Calculated properties

- Cs2LiIrC6N6 (space group Fm-3m): r2SCAN meta-GGA computed band gap Eg 5.9 eV
- (021) RhLaCa2 surface (space group Cmcm): r2SCAN meta-GGA surface energy per unit area 0.6 J m⁻²
- InYO3 (space group R-3): r2SCAN meta-GGA incompressibility 160 GPa
- SrCdZn2O4 (space group I-42m): r2SCAN meta-GGA ΔHf -1.8 eV/atom
- HfTi5C5 (space group C2/m): anisotropic Eliashberg theory in r2SCAN Tc (anisotropic Eliashberg, r2SCAN) 0.0 K
- InAsO3 (space group Pnma), temperature: 300: r2SCAN meta-GGA lattice thermal conductivity κL in the c direction at 300 K from the phonon BTE with the r2SCAN functional 8.60 W m⁻¹ K⁻¹, r2SCAN isotope effect P = (κ_pure − κ_nat)/κ_nat on the lattice thermal conductivity at 300 K 0.28 %
- Sr4PdCu3 (space group P-6m2): r2SCAN meta-GGA ΔHf -0.2 eV/atom
- (110) InHg8 surface (space group I4/mmm): r2SCAN+rVV10 work function Φ 4.3 eV
- Ag2HgGeTeS3 (space group Cm): HSE06 hybrid DFT V/N 25 A^3/atom
- CdCs2Te2 (space group Ibam): HSE06 hybrid DFT ΔHf -1.0 eV/atom
- monoclinic HfO2: r2SCAN meta-GGA ΔHf -3.8 eV/atom; vs expt.: formation enthalpy = -1144.7 kJ/mol (monoclinic, 298 K)
- La2O2Te (space group P-3m1): r2SCAN meta-GGA (remark: without LO-TO splitting) highest-frequency Γ mode without LO–TO splitting 388 cm-1
- HfBa6O8 (space group Fm-3m), temperature: 300: HSE06 hybrid DFT lattice thermal conductivity (LTC) along the highest-LTC direction, HSE06-BTE, 300 K 1.70 W m⁻¹ K⁻¹, directionally averaged lattice thermal conductivity κL of the isotopically pure crystal at 300 K from the HSE06 phonon BTE 1.71 W m⁻¹ K⁻¹, Γ_4ph/Γ_total of heat-carrying modes (300 K, BTE, HSE06) 14.0 %, phonon mean free path at which the normalized cumulative κL reaches 0.5 (BTE with HSE06, T = 300 K) 4.9 nm, lattice thermal conductivity κa at 300 K (Boltzmann transport, HSE06 hybrid functional) 1.70 W m⁻¹ K⁻¹, lattice thermal conductivity along the b axis at 300 K from the Boltzmann transport equation with HSE06 1.70 W m⁻¹ K⁻¹
- BaN6 (space group P21/m): r2SCAN with independent particles and HSE06's gap Abbe number Vd 25.5, difference in optical absorption threshold between polarizations 0.22 eV, high-frequency dielectric constant ε∞ in the independent-particle approximation 3.44, theoretical maximum solar cell efficiency for a film 500 nm thick 0.0 %, optical absorption coefficient α at 589 nm 0.00 per μm
- Mn4H7 (space group P21/m): HSE06 hybrid DFT computed Eg (direct) 2.23 eV
- Cd4BeTe5 (space group I-4), (310) surface: r2SCAN+rVV10 surface energy per unit area 0.5 J m⁻²
- Ta2ScO6 (space group P321): r2SCAN meta-GGA ΔHf -3.2 eV/atom
- InMg2AgTe4 (space group I-42m), carriers: holes, per-atom: 0.1: GGA-PBEsol superconducting critical temperature Tc at a hole concentration of 0.1 per atom 0.4 K, anisotropic Tc at a doping of 0.1 holes per atom 0.4 K, λ at 0.1 holes/atom 0.47, ħω_log at a doping level of 0.1 holes per atom 4.5 meV
- Re2Sc5C7 (space group Cmmm): r2SCAN meta-GGA shear elastic modulus 118 GPa, elastic modulus (E) 293 GPa
- Bi3Ga3Y10 (space group P-62m): r2SCAN meta-GGA (remark: the magnetic order is undecided) magnetic moment per atom 0.1 μB per atom
- CdMg2Te3 (space group Cc): Boltzmann equation in r2SCAN κph anisotropy ratio (max/min, 300 K, r2SCAN-BTE) 1.16, minimum principal component of κph(300 K) from the BTE at the r²SCAN level 4.70 W m⁻¹ K⁻¹, ⟨Γ/ω⟩ (phonon BTE, r2SCAN, 300 K) 1.10 %, isotropic average of the lattice thermal conductivity at 300 K at the r2SCAN level 4.96 W m⁻¹ K⁻¹
- Sr3Mg4Ge4 (space group Immm): r2SCAN+rVV10 shear elastic modulus 41 GPa, elastic modulus (E) 97 GPa
- HgNa2F6 (space group Pnnm): HSE06 hybrid DFT computed band gap Eg 2.4 eV
- Al3AgAs2Se2 (space group P-4m2): full matrix elements in PBEsol, on HSE06's bands μp (full-matrix-element calculation) 59 cm² V⁻¹ s⁻¹